IrRh$_2$Pt$_{12}$ [#87] by vdW-DF (remark: doubtful: it includes the strain energy of another functional's geometry) => energy of mixing from RhPt4 and IrPt4 in the I4/m structure -0.923 meV/atom